First-principles data

At the r2SCAN meta-GGA level, DyZrSb (space group I4/mmm) shows a mass per unit volume of 8.24 g/cm³, a formation energy with respect to competing phases of -10 meV atom⁻¹ and a DOS at the Fermi level of 0.91 per eV per atom. According to r2SCAN meta-GGA, ilmenite-type magnesium metastannate has an average surface energy of the equilibrium crystal shape of 1.39 J/m^2, a proportion of the equilibrium particle surface occupied by the dominant facet type of 29 %, a particle flatness (Wulff model) of 1.56, a particle elongation (Gibbs–Wulff construction) of 1, a degree of sphericity of the equilibrium crystal habit of 0.92 and a formation energy of a 5-nanometer particle of -2.181 eV atom⁻¹. At the HSE06 with spin-orbit coupling where it matters, at 300 K level, wurtzite-derived zinc titanium nitride shows a m*_DOS,h (HSE06) of 5.17 m₀. At the r2SCAN+rVV10 level, Mn5Si3-type Y5Si3 shows an average formation energy E_f for a vacancy set of 1.93 eV. At the HSE06 hybrid DFT level, YBrF2 (space group R-3m) shows a theoretical energy gap of 6.2 eV. According to r2SCAN+rVV10, epsilon-Ag3Sn has an enthalpy of formation of 0.0 eV atom⁻¹. As measured, it has a formation enthalpy of -16.8 kJ/mol (298 K). According to r2SCAN meta-GGA, Sc3SiS2 (space group P-3m1) has an enthalpy of formation of -1.7 eV atom⁻¹. According to r2SCAN+rVV10, the (110) facet of ordered InSb0.75As0.25 (space group P-43m, no. 215) has a surface formation energy of 0.6 J/m^2. At the r2SCAN meta-GGA level, the (10-14) facet of Mn3Fe2 (space group R-3m, no. 166) shows a work function φ of 4.0 eV. According to r2SCAN meta-GGA, the (101) facet of Sr4Zr3O10 (space group Fmm2, no. 42) has a surface formation energy of 1.1 J/m^2. According to r2SCAN meta-GGA, the (130) facet of HfTiN (space group Cmmm, no. 65) has a surface formation energy of 2.3 J/m^2. At the HSE06 hybrid DFT level, Sc2GeTe4 (space group Fd-3m) shows a theoretical energy gap of 0.9 eV. At the r2SCAN meta-GGA level, the (110) facet of Ti2GaSi3 (space group Amm2, no. 38) shows a surface formation energy of 1.8 J/m^2. At the r2SCAN meta-GGA level, NaZr4Se8 (space group R-3m, no. 166) shows a mass per unit volume of 4.75 g/cm³, a formation energy with respect to competing phases of -8 meV atom⁻¹, a cohesive energy per atom of 4.98 eV atom⁻¹ and a DOS at the Fermi level of 0.38 per eV per atom. At the r2SCAN meta-GGA level, Hf15CdGe16 (space group Cm) shows a cell volume per atom of 18 A^3/atom. At the r2SCAN+rVV10 level, the (107) facet of Eu2Y (space group I4/mmm, no. 139) shows a surface formation energy of 0.8 J/m^2. According to r2SCAN+rVV10, harmonic, Hf3ZnO (space group Cmcm) has a r2SCAN frequency of the lowest optical mode at Γ (negative values denote imaginary frequencies) of 81 cm-1, an ω_max(Γ) (r2SCAN, no LO-TO splitting) of 443 cm-1, a min. cell-doubling phonon freq. (r2SCAN, imaginary as negative) of 44 cm-1, a softest unstable phonon frequency calculated with the r2SCAN functional (negative, or 0 if there is none) of 0 cm-1, a highest r2SCAN phonon frequency of 443 cm-1 and a r2SCAN phonon frequency averaged over all modes of 190 cm-1. At the r2SCAN meta-GGA level, the (221) surface of Co3Ir (space group Pm-3m) shows a work function φ of 4.8 eV. According to r2SCAN meta-GGA, the (112) facet of Ag2FeSnSe4 (space group I-4, no. 82) (remark: may be polar) has a surface formation energy of 0.4 J/m^2. According to r2SCAN meta-GGA, VMoAs2 (space group Pmc2_1, no. 26) has an enthalpy of formation of -0.4 eV atom⁻¹. According to r2SCAN meta-GGA, Ba16NiGe16Si15 (space group R3) has an incompressibility of 52 GPa. According to r2SCAN meta-GGA, Bi13O20 (space group I23, no. 197) (remark: the magnetic order is undecided) has a maximum atomic magnetic moment μ_max of 0.19 Bohr magnetons, a μ_0M_s of 0.02 T and a ferromagnetic stabilization energy relative to the lowest competing magnetic order of 0.0 meV per magnetic atom. At the r2SCAN meta-GGA level, the (110) facet of ordered Ga0.75Al0.25N (space group Pmn2_1, no. 31) shows a surface formation energy of 2.0 J/m^2. According to r2SCAN meta-GGA, a hydrogen interstitial (H_i) in UZrC2 (space group R-3m, no. 166) has an E_b of one added H atom of -0.35 eV, an effective volume of one added hydrogen atom of 1.0 Å3 and a change in total magnetization of the cell upon insertion of one H atom of 4.13 Bohr magnetons. At the HSE06 hybrid DFT level, Gd2ZrO5 (space group C2/c, no. 15) shows a theoretical energy gap of 4.7 eV. At the r2SCAN+rVV10 level, the (011) surface of CsLaZnTe3 (space group Cmcm) shows a surface formation energy of 0.4 J/m^2. At the r2SCAN, quasi-harmonic to first order level, Hf4Sn2CN (space group P-3m1, no. 164) shows a r²SCAN orientation-averaged coefficient of linear thermal expansion at room temperature of 8.4 ×10⁻⁶ K⁻¹, a r2SCAN average linear TEC in the range 300–1000 K of 9.1 ×10⁻⁶ K⁻¹, a thermodynamic Gruneisen parameter γ_th at room temperature from the r2SCAN meta-GGA of 1.76 and a (∂P/∂T)_V at room temperature (r2SCAN) of 3.81 MPa/K. At the r2SCAN meta-GGA level, the (10-12) facet of MgPdSi (space group P6_3/mmc, no. 194) shows a surface formation energy of 0.7 J/m^2. At the r2SCAN+rVV10 level, Bi7RuSb24S48 (space group Cm, no. 8) shows a mass per unit volume of 5.05 g/cm³, a formation energy with respect to competing phases of 69 meV atom⁻¹, a cohesive energy per atom of 3.28 eV atom⁻¹ and a DOS at the Fermi level of 0.00 per eV per atom. According to r2SCAN, against HSE06's band edges, interstitial O in ilmenite-type LiNbO3 (space group R-3) has a donor level below the CBM of 3.94 eV, an energy of the defect's acceptor level (E_VBM = 0) of 3.00 eV and a deepest defect level measured from the nearest band edge of 2.50 eV. According to r2SCAN meta-GGA, CaRu2O6 (space group P-31m, no. 162) has an incompressibility of 111 GPa. At the r2SCAN meta-GGA level, TlU3O9 (space group P6/mmm, no. 191) shows an enthalpy of formation of -3.0 eV atom⁻¹.